* Mo at the fcc Cu Σ5 (310)[001] symmetric tilt GB, on the most open Cu site of the GB, 1 solute/0.81 nm²: r²SCAN (remark: this method missed its lab check) segregation energy from a substitutional site in bulk Cu (negative if bound) -0.82 eV